First-principles data

At the r²SCAN+U level, KNa2CeI6 (space group R3) shows an unsigned on-site spin magnetic moment (Ce, w/ SOC) of 1.02 μ_B and a net μ_spin (SOC) of 0.99 μB per formula unit.